DFT results

Calculations on LuCuS2 (#62) with r2SCAN yield a Lu rms displacement from equilibrium along a, ⟨u_a²⟩^(1/2), at 298 K of 0.087 angstrom, a square root of the b-axis mean-square displacement of Lu at 298 K of 0.082 angstrom, a square root of the c-axis mean-square displacement (MSD) of Lu at 298 K of 0.091 angstrom, a Cu rms displacement from equilibrium along a, ⟨u_a²⟩^(1/2), at 298 K of 0.133 angstrom, a square root of the b-axis mean-square displacement of Cu at 298 K of 0.139 angstrom and a square root of the c-axis mean-square displacement (MSD) of Cu at 298 K of 0.115 angstrom.
Calculations on Cs3Rh2F9 (P63/mmc) with r2SCAN yield a square root of the c-axis mean-square displacement (MSD) of Cs at 298 K of 0.179 angstrom, a root-mean-square displacement of cesium perpendicular to the c axis at 298 K of 0.158 angstrom, a square root of the c-axis mean-square displacement (MSD) of Rh at 298 K of 0.144 angstrom, a root-mean-square displacement of rhodium perpendicular to the c axis at 298 K of 0.131 angstrom, a square root of the c-axis mean-square displacement (MSD) of F at 298 K of 0.172 angstrom and a root-mean-square displacement of fluorine perpendicular to the c axis at 298 K of 0.164 angstrom.
Calculations on ScCr6Ge6 (#38) with r2SCAN yield a Sc rms displacement from equilibrium along a, ⟨u_a²⟩^(1/2), at 298 K of 0.081 angstrom, a square root of the b-axis mean-square displacement of Sc at 298 K of 0.098 angstrom, a square root of the c-axis mean-square displacement (MSD) of Sc at 298 K of 0.079 angstrom, a Cr rms displacement from equilibrium along a, ⟨u_a²⟩^(1/2), at 298 K of 0.067 angstrom, a square root of the b-axis mean-square displacement of Cr at 298 K of 0.070 angstrom and a square root of the c-axis mean-square displacement (MSD) of Cr at 298 K of 0.072 angstrom.
With r2SCAN+U, we obtain for MnSc2TeO8 (#65) a Te rms displacement from equilibrium along a, ⟨u_a²⟩^(1/2), at 298 K of 0.050 angstrom, a square root of the b-axis mean-square displacement of Te at 298 K of 0.056 angstrom, a square root of the c-axis mean-square displacement (MSD) of Te at 298 K of 0.046 angstrom, an O rms displacement from equilibrium along a, ⟨u_a²⟩^(1/2), at 298 K of 0.075 angstrom, a square root of the b-axis mean-square displacement of O at 298 K of 0.081 angstrom and a square root of the c-axis mean-square displacement (MSD) of O at 298 K of 0.065 angstrom.
With r2SCAN+rVV10, we obtain for SrMg2BiSb (#156) a square root of the c-axis mean-square displacement (MSD) of Sr at 298 K of 0.106 angstrom, a root-mean-square displacement of strontium perpendicular to the c axis at 298 K of 0.110 angstrom, a square root of the c-axis mean-square displacement (MSD) of Mg at 298 K of 0.112 angstrom, a root-mean-square displacement of magnesium perpendicular to the c axis at 298 K of 0.113 angstrom, a square root of the c-axis mean-square displacement (MSD) of Bi at 298 K of 0.099 angstrom and a root-mean-square displacement of bismuth perpendicular to the c axis at 298 K of 0.102 angstrom.
With r2SCAN, we obtain for molybdenum mononitride (#194) a square root of the c-axis mean-square displacement (MSD) of Mo at 298 K of 0.045 angstrom, a root-mean-square displacement of molybdenum perpendicular to the c axis at 298 K of 0.050 angstrom, a square root of the c-axis mean-square displacement (MSD) of N at 298 K of 0.060 angstrom and a root-mean-square displacement of nitrogen perpendicular to the c axis at 298 K of 0.058 angstrom.
With r2SCAN+U, we obtain for K2CoO2 (P21/c) an O rms displacement from equilibrium along a, ⟨u_a²⟩^(1/2), at 298 K of 0.136 angstrom, a square root of the b-axis mean-square displacement of O at 298 K of 0.150 angstrom and a square root of the c-axis mean-square displacement (MSD) of O at 298 K of 0.133 angstrom.
Calculations on Sr2Cu(PO4)2 (#12) with r2SCAN yield a P rms displacement from equilibrium along a, ⟨u_a²⟩^(1/2), at 298 K of 0.073 angstrom, a square root of the b-axis mean-square displacement of P at 298 K of 0.078 angstrom, a square root of the c-axis mean-square displacement (MSD) of P at 298 K of 0.082 angstrom, an O rms displacement from equilibrium along a, ⟨u_a²⟩^(1/2), at 298 K of 0.092 angstrom, a square root of the b-axis mean-square displacement of O at 298 K of 0.108 angstrom and a square root of the c-axis mean-square displacement (MSD) of O at 298 K of 0.109 angstrom.
With r2SCAN+rVV10, we obtain for Mg3MnSe4 (#31) a Mg rms displacement from equilibrium along a, ⟨u_a²⟩^(1/2), at 298 K of 0.125 angstrom, a square root of the b-axis mean-square displacement of Mg at 298 K of 0.126 angstrom, a square root of the c-axis mean-square displacement (MSD) of Mg at 298 K of 0.131 angstrom, a Mn rms displacement from equilibrium along a, ⟨u_a²⟩^(1/2), at 298 K of 0.125 angstrom, a square root of the b-axis mean-square displacement of Mn at 298 K of 0.125 angstrom and a square root of the c-axis mean-square displacement (MSD) of Mn at 298 K of 0.131 angstrom.
Calculations on gallium monotelluride (#166) with r2SCAN+rVV10 yield a square root of the c-axis mean-square displacement (MSD) of Ga at 298 K of 0.132 angstrom, a root-mean-square displacement of gallium perpendicular to the c axis at 298 K of 0.122 angstrom, a square root of the c-axis mean-square displacement (MSD) of Te at 298 K of 0.137 angstrom and a root-mean-square displacement of tellurium perpendicular to the c axis at 298 K of 0.112 angstrom.
Calculations on ZnRuTeO6 (#102) with r2SCAN yield a square root of the c-axis mean-square displacement (MSD) of O at 298 K of 0.064 angstrom and a root-mean-square displacement of oxygen perpendicular to the c axis at 298 K of 0.077 angstrom.
With r2SCAN, we obtain for D022 TaPd3 a square root of the c-axis mean-square displacement (MSD) of Ta at 298 K of 0.062 angstrom, a root-mean-square displacement of tantalum perpendicular to the c axis at 298 K of 0.061 angstrom, a square root of the c-axis mean-square displacement (MSD) of Pd at 298 K of 0.065 angstrom and a root-mean-square displacement of palladium perpendicular to the c axis at 298 K of 0.063 angstrom.
Calculations on Ti2GaN (P63/mmc) with r2SCAN yield a square root of the c-axis mean-square displacement (MSD) of Ti at 298 K of 0.056 angstrom, a root-mean-square displacement of titanium perpendicular to the c axis at 298 K of 0.055 angstrom, a square root of the c-axis mean-square displacement (MSD) of Ga at 298 K of 0.059 angstrom, a root-mean-square displacement of gallium perpendicular to the c axis at 298 K of 0.093 angstrom, a square root of the c-axis mean-square displacement (MSD) of N at 298 K of 0.066 angstrom and a root-mean-square displacement of nitrogen perpendicular to the c axis at 298 K of 0.057 angstrom.
With r2SCAN+rVV10, we obtain for MgZnTe2 (#160) a square root of the c-axis mean-square displacement (MSD) of Mg at 298 K of 0.132 angstrom, a root-mean-square displacement of magnesium perpendicular to the c axis at 298 K of 0.140 angstrom, a square root of the c-axis mean-square displacement (MSD) of Zn at 298 K of 0.135 angstrom, a root-mean-square displacement of zinc perpendicular to the c axis at 298 K of 0.133 angstrom, a square root of the c-axis mean-square displacement (MSD) of Te at 298 K of 0.118 angstrom and a root-mean-square displacement of tellurium perpendicular to the c axis at 298 K of 0.121 angstrom.
With r2SCAN+rVV10, we obtain for PbSbF7 (P-1) a Pb rms displacement from equilibrium along a, ⟨u_a²⟩^(1/2), at 298 K of 0.136 angstrom, a square root of the b-axis mean-square displacement of Pb at 298 K of 0.124 angstrom, a square root of the c-axis mean-square displacement (MSD) of Pb at 298 K of 0.126 angstrom, a Sb rms displacement from equilibrium along a, ⟨u_a²⟩^(1/2), at 298 K of 0.092 angstrom, a square root of the b-axis mean-square displacement of Sb at 298 K of 0.095 angstrom and a square root of the c-axis mean-square displacement (MSD) of Sb at 298 K of 0.102 angstrom.
Calculations on Mg2ZnO3 (#36) with r2SCAN yield an O rms displacement from equilibrium along a, ⟨u_a²⟩^(1/2), at 298 K of 0.078 angstrom, a square root of the b-axis mean-square displacement of O at 298 K of 0.077 angstrom and a square root of the c-axis mean-square displacement (MSD) of O at 298 K of 0.083 angstrom.
With r2SCAN+rVV10, we obtain for SrTeO3·H2O (#14) a Te rms displacement from equilibrium along a, ⟨u_a²⟩^(1/2), at 298 K of 0.095 angstrom, a square root of the b-axis mean-square displacement of Te at 298 K of 0.101 angstrom, a square root of the c-axis mean-square displacement (MSD) of Te at 298 K of 0.095 angstrom, an O rms displacement from equilibrium along a, ⟨u_a²⟩^(1/2), at 298 K of 0.131 angstrom, a square root of the b-axis mean-square displacement of O at 298 K of 0.155 angstrom and a square root of the c-axis mean-square displacement (MSD) of O at 298 K of 0.119 angstrom.
Calculations on RhSnSbO6 (P42nm) with r2SCAN yield a square root of the c-axis mean-square displacement (MSD) of Rh at 298 K of 0.044 angstrom, a root-mean-square displacement of rhodium perpendicular to the c axis at 298 K of 0.049 angstrom, a square root of the c-axis mean-square displacement (MSD) of Sn at 298 K of 0.047 angstrom, a root-mean-square displacement of tin perpendicular to the c axis at 298 K of 0.055 angstrom, a square root of the c-axis mean-square displacement (MSD) of Sb at 298 K of 0.045 angstrom and a root-mean-square displacement of antimony perpendicular to the c axis at 298 K of 0.052 angstrom.
With r2SCAN, we obtain for GaAlN2 (I-42d) a square root of the c-axis mean-square displacement (MSD) of Ga at 298 K of 0.058 angstrom, a root-mean-square displacement of gallium perpendicular to the c axis at 298 K of 0.057 angstrom, a square root of the c-axis mean-square displacement (MSD) of Al at 298 K of 0.057 angstrom, a root-mean-square displacement of aluminum perpendicular to the c axis at 298 K of 0.057 angstrom, a square root of the c-axis mean-square displacement (MSD) of N at 298 K of 0.061 angstrom and a root-mean-square displacement of nitrogen perpendicular to the c axis at 298 K of 0.060 angstrom.
Calculations on LiPrO2 (P21/c) with r2SCAN yield an O rms displacement from equilibrium along a, ⟨u_a²⟩^(1/2), at 298 K of 0.079 angstrom, a square root of the b-axis mean-square displacement of O at 298 K of 0.078 angstrom and a square root of the c-axis mean-square displacement (MSD) of O at 298 K of 0.084 angstrom.
Calculations on SrLa2HfO6 (R3) with r2SCAN yield a square root of the c-axis mean-square displacement (MSD) of Sr at 298 K of 0.089 angstrom, a root-mean-square displacement of strontium perpendicular to the c axis at 298 K of 0.078 angstrom, a square root of the c-axis mean-square displacement (MSD) of La at 298 K of 0.088 angstrom, a root-mean-square displacement of lanthanum perpendicular to the c axis at 298 K of 0.075 angstrom, a square root of the c-axis mean-square displacement (MSD) of Hf at 298 K of 0.074 angstrom and a root-mean-square displacement of hafnium perpendicular to the c axis at 298 K of 0.063 angstrom.
Calculations on Ta7Fe6 (R-3m) with r2SCAN yield a square root of the c-axis mean-square displacement (MSD) of Ta at 298 K of 0.062 angstrom, a root-mean-square displacement of tantalum perpendicular to the c axis at 298 K of 0.060 angstrom, a square root of the c-axis mean-square displacement (MSD) of Fe at 298 K of 0.063 angstrom and a root-mean-square displacement of iron perpendicular to the c axis at 298 K of 0.061 angstrom.
Calculations on NiTi4S8 (#12) with r2SCAN yield a Ni rms displacement from equilibrium along a, ⟨u_a²⟩^(1/2), at 298 K of 0.088 angstrom, a square root of the b-axis mean-square displacement of Ni at 298 K of 0.096 angstrom, a square root of the c-axis mean-square displacement (MSD) of Ni at 298 K of 0.096 angstrom, a Ti rms displacement from equilibrium along a, ⟨u_a²⟩^(1/2), at 298 K of 0.090 angstrom, a square root of the b-axis mean-square displacement of Ti at 298 K of 0.086 angstrom and a square root of the c-axis mean-square displacement (MSD) of Ti at 298 K of 0.088 angstrom.
Calculations on NiCr2S4 (C2/m) with r2SCAN yield a S rms displacement from equilibrium along a, ⟨u_a²⟩^(1/2), at 298 K of 0.079 angstrom, a square root of the b-axis mean-square displacement of S at 298 K of 0.075 angstrom and a square root of the c-axis mean-square displacement (MSD) of S at 298 K of 0.073 angstrom.